Computed values

compound & case & method & remark & interatomic potential energy U(r) at r = 1.2 Å [eV] & interatomic potential energy U(r) at r = 1.3 Å [eV] & interatomic potential energy U(r) at r = 1.4 Å [eV] & interatomic potential energy U(r) at r = 1.5 Å [eV] & interatomic potential energy U(r) at r = 1.6 Å [eV] & interatomic potential energy U(r) at r = 1.8 Å [eV] \\
\hline
Sc + Tc system (two neutral atoms in free space) & lowest electronic state found, relative to the separate atoms & scalar-relativistic LDA & not checked against measurements & 32.09 & 16.22 & 6.430 & 0.666 & -2.452 & -4.844 \\